Crystal, Space group, Theory, Remark, ΔH_mix relative to CsSnI₃ (Pm3̄m) and CsSnBr₃ (Pm3̄m) [meV per atom]
CsSnI2Br perovskite, P4/mmm, GGA-PBEsol, doubtful: the cell and its end members may not have kept one structure, 2.825